Calculated properties

r²SCAN with half a core hole run on amorphous In-Ga-Zn oxide (In:Ga:Zn = 1:4:1), O atom (neighbours Ga at 1.88 Å (which has 3 O), Zn at 1.92 Å (4 O), In at 2.09 Å (5 O); 2.92 Å from the defect) at an O vacancy (charge 0; the missing O was bonded to 3 Ga and 1 Zn; nearest metals Ga at 1.4 Å, Ga at 1.8 Å, Ga at 2.4 Å, Zn at 2.5 Å and Ga at 3.7 Å) (remark: such values missed their lab check; a learned potential made the glass) finished: O K-edge NEXAFS onset shift referenced to the same atom without the defect = -0.60 eV, O K-edge absorption centroid shift relative to the same atom without the defect = 0.01 eV